Crystal  Symmetry  Method  Result
orthorhombic Ga6InZn6  Immm  DFT (r2SCAN)  width of hyperbolic range 0.00 eV; mean interband ε2 from 800 to 2500 nm 119
tetragonal CuNa4KO2S  P4/mmm  r2SCAN + SOC  valence spin splitting 0.00 meV; valence spin splitting coefficient α 0.00 eV Å; conduction spin splitting 0.00 meV; conduction spin splitting coefficient α 0.00 eV Å